Relaxed structures from a DFT study of Ca at the Σ5 (001) twist grain boundary in bcc Mo

They can include metastable forms and reference structures, such as a clean host or a free molecule. Learned potentials proposed many of the starting structures, and made any amorphous part.

A slab (CaMo163), relaxed in r2SCAN with the first 32 atoms held:
164
Lattice="9.9636 0 0 0 9.9636 0 0 0 38.3" pbc="T T F"
Mo 6.091 0.108 15.738
Mo 8.925 0.887 15.743
Mo 5.013 2.987 15.703
Mo 1.109 5.09 15.738
Mo 3.943 5.869 15.743
Mo 0.031 7.969 15.703
Mo 1.841 2.189 15.95
Mo 8.189 3.787 15.952
Mo 6.823 7.171 15.95
Mo 3.207 8.769 15.952
Mo 3.747 1.057 17.239
Mo 6.282 4.921 17.241
Mo 8.729 6.039 17.239
Mo 1.3 9.903 17.241
Mo 6.525 2.136 17.725
Mo 3.495 3.86 17.706
Mo 1.543 7.118 17.725
Mo 8.477 8.842 17.706
Mo 9.441 1.721 18.032
Mo 0.591 4.265 18.031
Mo 4.458 6.703 18.032
Mo 5.572 9.247 18.031
Mo 1.653 2.368 19.405
Mo 8.374 3.621 19.4
Mo 6.635 7.35 19.405
Mo 3.392 8.603 19.4
Mo 7.506 0.505 19.589
Mo 4.61 1.551 19.585
Mo 5.417 4.436 19.588
Mo 2.524 5.487 19.589
Mo 9.592 6.533 19.585
Mo 0.435 9.418 19.588
Mo 8.78 1.109 6.501
Mo 2.245 1.885 6.505
Mo 4.793 3.099 6.502
Mo 8.226 3.88 6.505
Mo 0.806 5.091 6.501
Mo 4.242 5.868 6.501
Mo 6.786 7.078 6.505
Mo 0.256 7.859 6.502
Mo 2.804 9.074 6.505
Mo 6.232 9.85 6.501
Mo 1.017 0.008 7.944
Mo 4.032 0.987 7.944
Mo 6.993 1.999 7.942
Mo 0.048 2.98 7.94
Mo 3.008 3.991 7.943
Mo 6.025 4.974 7.946
Mo 8.987 5.984 7.946
Mo 2.041 6.968 7.943
Mo 5.001 7.979 7.94
Mo 8.019 8.959 7.942
Mo 6.013 0.001 9.538
Mo 8.999 0.994 9.538
Mo 5.011 2.988 9.535
Mo 8.007 3.983 9.549
Mo 1.025 4.986 9.538
Mo 4.023 5.973 9.538
Mo 7.005 6.976 9.549
Mo 0.037 7.971 9.535
Mo 2.028 1.992 9.55
Mo 3.02 8.967 9.55
Mo 4.015 0.996 11.111
Mo 7.005 1.994 11.098
Mo 0.034 2.988 11.098
Mo 3.024 3.982 11.099
Mo 6.017 4.98 11.109
Mo 8.995 5.979 11.109
Mo 2.025 6.977 11.099
Mo 5.015 7.97 11.098
Mo 8.007 8.964 11.098
Mo 1.034 9.962 11.111
Mo 6.013 0.007 12.674
Mo 9 0.988 12.675
Mo 2.018 1.996 12.721
Mo 5.014 2.99 12.665
Mo 8.016 3.981 12.721
Mo 1.026 4.992 12.673
Mo 4.023 5.967 12.674
Mo 6.996 6.978 12.721
Mo 0.035 7.969 12.665
Mo 3.031 8.962 12.721
Mo 7.006 2.012 14.229
Mo 0.033 2.987 14.222
Mo 3.026 3.965 14.23
Mo 2.024 6.994 14.23
Mo 5.016 7.972 14.222
Mo 8.007 8.947 14.229
Mo 1.073 0.006 14.261
Mo 3.977 0.988 14.26
Mo 6.051 4.991 14.26
Mo 8.961 5.968 14.259
Mo 2.521 0.502 21.053
Mo 9.502 1.536 21.059
Mo 6.528 2.494 21.066
Mo 3.498 3.494 21.07
Mo 0.529 4.455 21.057
Mo 7.505 5.486 21.055
Mo 4.519 6.517 21.054
Mo 1.543 7.475 21.074
Mo 8.482 8.478 21.064
Mo 5.511 9.437 21.059
Mo 1.527 2.487 22.627
Mo 8.498 3.501 22.623
Mo 6.511 7.468 22.616
Mo 3.516 8.484 22.622
Mo 7.504 0.503 22.657
Mo 4.517 1.503 22.657
Mo 5.507 4.49 22.653
Mo 2.52 5.485 22.658
Mo 9.501 6.481 22.658
Mo 0.525 9.471 22.659
Mo 2.522 0.502 24.2
Mo 9.497 1.505 24.213
Mo 6.509 2.495 24.196
Mo 3.512 3.493 24.211
Mo 0.529 4.488 24.201
Mo 7.503 5.479 24.202
Mo 4.514 6.487 24.191
Mo 1.529 7.48 24.207
Mo 8.5 8.472 24.2
Mo 5.515 9.47 24.2
Mo 7.501 0.51 25.794
Mo 4.511 1.498 25.793
Mo 1.519 2.491 25.804
Mo 8.507 3.481 25.798
Mo 5.52 4.485 25.781
Mo 2.52 5.482 25.798
Mo 9.509 6.476 25.802
Mo 6.508 7.481 25.771
Mo 3.505 8.478 25.794
Mo 0.522 9.477 25.802
Mo 6.513 2.5 27.313
Mo 7.515 5.453 27.35
Mo 4.501 6.489 27.323
Mo 1.521 7.494 27.334
Mo 8.515 8.471 27.335
Mo 5.519 9.478 27.336
Mo 2.51 0.492 27.351
Mo 9.479 1.505 27.403
Mo 3.502 3.485 27.351
Mo 0.531 4.495 27.351
Mo 4.506 1.512 28.94
Mo 5.538 4.507 28.932
Mo 6.503 7.467 28.879
Mo 7.468 0.49 28.954
Mo 1.483 2.472 28.977
Mo 8.496 3.479 28.99
Mo 2.509 5.497 28.957
Mo 9.517 6.481 28.981
Mo 3.519 8.466 28.984
Mo 0.559 9.453 28.983
Mo 6.399 2.515 30.291
Mo 1.507 7.572 30.321
Mo 2.578 0.712 30.445
Mo 0.66 4.366 30.43
Mo 7.516 5.548 30.402
Mo 4.642 6.488 30.403
Mo 8.402 8.372 30.384
Mo 5.578 9.354 30.413
Mo 3.552 3.574 30.457
Ca 9.345 1.377 31.374
Mo 6.554 7.445 31.788
Mo 2 2.743 31.888

A slab (CaMo163), relaxed in r2SCAN with the first 32 atoms held:
164
Lattice="9.9636 0 0 0 9.9636 0 0 0 38.3" pbc="T T F"
Mo 6.091 0.108 15.738
Mo 8.925 0.887 15.743
Mo 5.013 2.987 15.703
Mo 1.109 5.09 15.738
Mo 3.943 5.869 15.743
Mo 0.031 7.969 15.703
Mo 1.841 2.189 15.95
Mo 8.189 3.787 15.952
Mo 6.823 7.171 15.95
Mo 3.207 8.769 15.952
Mo 3.747 1.057 17.239
Mo 6.282 4.921 17.241
Mo 8.729 6.039 17.239
Mo 1.3 9.903 17.241
Mo 6.525 2.136 17.725
Mo 3.495 3.86 17.706
Mo 1.543 7.118 17.725
Mo 8.477 8.842 17.706
Mo 9.441 1.721 18.032
Mo 0.591 4.265 18.031
Mo 4.458 6.703 18.032
Mo 5.572 9.247 18.031
Mo 1.653 2.368 19.405
Mo 8.374 3.621 19.4
Mo 6.635 7.35 19.405
Mo 3.392 8.603 19.4
Mo 7.506 0.505 19.589
Mo 4.61 1.551 19.585
Mo 5.417 4.436 19.588
Mo 2.524 5.487 19.589
Mo 9.592 6.533 19.585
Mo 0.435 9.418 19.588
Ca 2.028 1.993 5.607
Mo 5.83 0.183 6.52
Mo 8.833 0.848 6.539
Mo 5.191 3.126 6.539
Mo 8.171 3.81 6.525
Mo 0.888 5.146 6.542
Mo 3.855 5.786 6.523
Mo 7.002 6.975 6.543
Mo 0.212 8.161 6.52
Mo 3.147 8.804 6.548
Mo 4.021 0.986 7.949
Mo 0.029 3.002 7.941
Mo 3.03 3.987 7.948
Mo 6.037 5.018 7.925
Mo 8.968 6 7.922
Mo 2.026 6.973 7.949
Mo 5.046 7.946 7.918
Mo 7.979 8.929 7.921
Mo 1.022 0.003 7.951
Mo 7.009 1.992 7.951
Mo 5.99 0.009 9.536
Mo 8.993 0.986 9.549
Mo 2.025 1.994 9.513
Mo 5.024 2.995 9.546
Mo 8.024 3.977 9.549
Mo 4.012 5.955 9.538
Mo 0.041 7.989 9.532
Mo 1.021 4.993 9.551
Mo 7.005 6.974 9.589
Mo 3.028 8.958 9.563
Mo 1.046 0.009 11.11
Mo 4.005 1.006 11.11
Mo 7.006 1.994 11.105
Mo 0.042 2.978 11.097
Mo 3.012 3.971 11.099
Mo 6.007 4.984 11.107
Mo 8.992 5.971 11.106
Mo 2.024 6.977 11.104
Mo 5.02 7.978 11.095
Mo 8.014 8.959 11.093
Mo 6.009 0.007 12.667
Mo 9.003 0.989 12.674
Mo 2.018 1.996 12.717
Mo 5.016 2.987 12.666
Mo 8.016 3.981 12.714
Mo 1.028 4.991 12.674
Mo 4.022 5.965 12.667
Mo 6.997 6.977 12.735
Mo 0.031 7.973 12.658
Mo 3.031 8.962 12.722
Mo 7.005 2.013 14.231
Mo 0.032 2.989 14.22
Mo 3.024 3.968 14.229
Mo 2.024 6.995 14.232
Mo 5.016 7.97 14.224
Mo 8.007 8.948 14.23
Mo 1.071 0.007 14.259
Mo 3.977 0.988 14.258
Mo 6.052 4.989 14.262
Mo 8.96 5.969 14.261
Mo 2.523 0.504 21.051
Mo 9.501 1.537 21.055
Mo 6.526 2.494 21.066
Mo 3.499 3.496 21.064
Mo 0.528 4.455 21.055
Mo 7.505 5.486 21.051
Mo 4.519 6.519 21.054
Mo 1.544 7.476 21.066
Mo 8.481 8.478 21.064
Mo 5.51 9.437 21.054
Mo 1.528 2.488 22.621
Mo 8.499 3.503 22.622
Mo 6.51 7.47 22.621
Mo 3.518 8.485 22.622
Mo 7.503 0.505 22.658
Mo 4.517 1.502 22.658
Mo 5.509 4.49 22.658
Mo 2.522 5.487 22.658
Mo 9.499 6.484 22.658
Mo 0.527 9.472 22.658
Mo 2.521 0.503 24.197
Mo 9.496 1.506 24.197
Mo 6.511 2.498 24.196
Mo 3.518 3.491 24.203
Mo 0.531 4.49 24.196
Mo 7.503 5.485 24.197
Mo 4.515 6.488 24.197
Mo 1.53 7.48 24.196
Mo 8.499 8.473 24.203
Mo 5.513 9.472 24.196
Mo 7.502 0.508 25.804
Mo 4.522 1.503 25.803
Mo 1.528 2.497 25.782
Mo 8.497 3.492 25.795
Mo 5.511 4.489 25.802
Mo 2.52 5.49 25.804
Mo 9.504 6.485 25.803
Mo 6.51 7.479 25.782
Mo 3.515 8.474 25.795
Mo 0.53 9.471 25.802
Mo 2.522 0.495 27.344
Mo 9.487 1.502 27.342
Mo 6.509 2.498 27.317
Mo 3.529 3.493 27.345
Mo 0.53 4.501 27.341
Mo 7.503 5.477 27.344
Mo 4.505 6.484 27.342
Mo 1.527 7.48 27.317
Mo 8.511 8.475 27.345
Mo 5.512 9.483 27.341
Mo 1.526 2.497 28.899
Mo 6.508 7.479 28.899
Mo 7.484 0.515 28.982
Mo 4.525 1.522 28.984
Mo 8.492 3.476 28.982
Mo 5.531 4.482 28.982
Mo 2.502 5.496 28.982
Mo 9.507 6.504 28.984
Mo 3.51 8.457 28.983
Mo 0.549 9.464 28.982
Mo 6.51 2.5 30.324
Mo 1.528 7.482 30.324
Mo 2.535 0.636 30.422
Mo 9.626 1.488 30.421
Mo 3.388 3.509 30.423
Mo 0.515 4.362 30.42
Mo 7.517 5.617 30.422
Mo 4.644 6.47 30.421
Mo 8.37 8.491 30.423
Mo 5.497 9.344 30.42
Mo 1.526 2.5 31.805
Mo 6.508 7.482 31.805

A slab (CaMo163), relaxed in r2SCAN with the first 32 atoms held:
164
Lattice="9.9636 0 0 0 9.9636 0 0 0 38.3" pbc="T T F"
Mo 6.091 0.108 15.738
Mo 8.925 0.887 15.743
Mo 5.013 2.987 15.703
Mo 1.109 5.09 15.738
Mo 3.943 5.869 15.743
Mo 0.031 7.969 15.703
Mo 1.841 2.189 15.95
Mo 8.189 3.787 15.952
Mo 6.823 7.171 15.95
Mo 3.207 8.769 15.952
Mo 3.747 1.057 17.239
Mo 6.282 4.921 17.241
Mo 8.729 6.039 17.239
Mo 1.3 9.903 17.241
Mo 6.525 2.136 17.725
Mo 3.495 3.86 17.706
Mo 1.543 7.118 17.725
Mo 8.477 8.842 17.706
Mo 9.441 1.721 18.032
Mo 0.591 4.265 18.031
Mo 4.458 6.703 18.032
Mo 5.572 9.247 18.031
Mo 1.653 2.368 19.405
Mo 8.374 3.621 19.4
Mo 6.635 7.35 19.405
Mo 3.392 8.603 19.4
Mo 7.506 0.505 19.589
Mo 4.61 1.551 19.585
Mo 5.417 4.436 19.588
Mo 2.524 5.487 19.589
Mo 9.592 6.533 19.585
Mo 0.435 9.418 19.588
Ca 5.02 2.975 5.606
Mo 8.817 1.193 6.513
Mo 1.848 1.85 6.541
Mo 8.191 4.111 6.539
Mo 1.181 4.794 6.524
Mo 6.835 6.798 6.527
Mo 0.039 7.969 6.542
Mo 3.197 9.155 6.526
Mo 6.152 9.795 6.54
Mo 3.909 6.13 6.551
Mo 3.016 3.995 7.939
Mo 9.028 6.011 7.925
Mo 1.998 6.997 7.916
Mo 5.015 7.971 7.948
Mo 8.041 8.941 7.918
Mo 1.005 9.928 7.926
Mo 4.01 0.992 7.953
Mo 7.009 1.983 7.95
Mo 0.035 2.986 7.956
Mo 6.018 4.985 7.95
Mo 8.982 0.997 9.535
Mo 5.014 2.99 9.495
Mo 1.049 4.978 9.538
Mo 7.003 6.957 9.547
Mo 3.029 8.982 9.548
Mo 2.018 1.986 9.561
Mo 8.013 3.991 9.56
Mo 4.015 5.981 9.553
Mo 0.035 7.968 9.574
Mo 6.016 9.959 9.551
Mo 4.025 1.006 11.111
Mo 6.996 2.004 11.098
Mo 0.033 2.988 11.107
Mo 3.035 3.972 11.097
Mo 6.006 4.97 11.111
Mo 8.989 5.982 11.107
Mo 2.021 6.969 11.094
Mo 5.016 7.97 11.105
Mo 8.011 8.971 11.094
Mo 1.043 9.958 11.107
Mo 6.009 0.009 12.674
Mo 9 0.986 12.668
Mo 2.016 1.996 12.722
Mo 5.015 2.988 12.661
Mo 8.015 3.98 12.722
Mo 1.03 4.991 12.668
Mo 4.023 5.968 12.675
Mo 7 6.977 12.712
Mo 0.034 7.97 12.679
Mo 3.031 8.963 12.713
Mo 7.006 2.013 14.228
Mo 0.034 2.988 14.226
Mo 3.026 3.964 14.227
Mo 2.026 6.993 14.231
Mo 5.016 7.97 14.225
Mo 8.006 8.948 14.231
Mo 1.071 0.007 14.262
Mo 3.978 0.984 14.259
Mo 6.053 4.992 14.26
Mo 8.96 5.969 14.261
Mo 2.522 0.504 21.051
Mo 9.501 1.536 21.055
Mo 6.526 2.493 21.066
Mo 3.499 3.496 21.064
Mo 0.528 4.455 21.055
Mo 7.504 5.486 21.051
Mo 4.519 6.518 21.055
Mo 1.544 7.475 21.066
Mo 8.481 8.478 21.064
Mo 5.51 9.436 21.055
Mo 1.528 2.488 22.621
Mo 8.499 3.503 22.622
Mo 6.51 7.47 22.622
Mo 3.517 8.484 22.622
Mo 7.503 0.505 22.658
Mo 4.517 1.502 22.659
Mo 5.509 4.49 22.658
Mo 2.521 5.486 22.658
Mo 9.499 6.484 22.659
Mo 0.527 9.472 22.658
Mo 2.521 0.503 24.197
Mo 9.496 1.506 24.197
Mo 6.511 2.498 24.196
Mo 3.517 3.491 24.203
Mo 0.531 4.49 24.196
Mo 7.502 5.484 24.197
Mo 4.514 6.488 24.197
Mo 1.529 7.479 24.196
Mo 8.499 8.473 24.203
Mo 5.513 9.471 24.196
Mo 7.501 0.508 25.804
Mo 4.522 1.503 25.803
Mo 1.528 2.497 25.782
Mo 8.497 3.492 25.796
Mo 5.511 4.488 25.803
Mo 2.52 5.489 25.804
Mo 9.504 6.484 25.803
Mo 6.509 7.479 25.782
Mo 3.515 8.474 25.796
Mo 0.529 9.47 25.803
Mo 2.521 0.495 27.345
Mo 9.486 1.502 27.342
Mo 6.508 2.498 27.318
Mo 3.529 3.493 27.345
Mo 0.53 4.501 27.341
Mo 7.503 5.477 27.344
Mo 4.505 6.484 27.342
Mo 1.527 7.479 27.318
Mo 8.511 8.475 27.345
Mo 5.511 9.483 27.341
Mo 1.526 2.496 28.9
Mo 6.507 7.478 28.9
Mo 7.484 0.514 28.982
Mo 4.524 1.522 28.984
Mo 8.492 3.475 28.983
Mo 5.531 4.481 28.982
Mo 2.502 5.496 28.982
Mo 9.506 6.504 28.984
Mo 3.51 8.457 28.983
Mo 0.549 9.463 28.982
Mo 6.509 2.499 30.324
Mo 1.527 7.481 30.324
Mo 2.535 0.635 30.422
Mo 9.626 1.488 30.421
Mo 3.388 3.509 30.424
Mo 0.515 4.362 30.42
Mo 7.517 5.617 30.422
Mo 4.644 6.47 30.421
Mo 8.37 8.491 30.424
Mo 5.497 9.343 30.42
Mo 1.525 2.5 31.806
Mo 6.507 7.482 31.806
